DFT results

When an O atom (bonded to 1 In, 1 Ga and 1 Zn at 1.83 to 2.16 Å) in amorphous InGaZnO4 (cooled at 270 K/ps) (defect-free, quenched sample 4) is calculated with LAK on r²SCAN geometries (remark: such values missed their lab check; a learned potential made the glass; the sign means little, as η is near 1), the oxygen-17 quadrupolar coupling C_Q is -4.36 MHz.